Simulation summary

Task: estimate the r2SCAN meta-GGA result for LaY₁₅O₂₄ [C2, monoclinic].
Answer: ν of the strongest IR band 356 cm-1, intensity of the strongest infrared line 3654 km/mol, total intensity of the IR-active modes 33841 km/mol and wavenumber of the highest-lying longitudinal polar phonon 616 cm-1

Task: estimate the r2SCAN meta-GGA result for KHC₃O₂ [P2₁/c, monoclinic].
Answer: ν of the strongest IR band 1576 cm-1, intensity of the strongest infrared line 1177 km/mol, total intensity of the IR-active modes 2576 km/mol and wavenumber of the highest-lying longitudinal polar phonon 3118 cm-1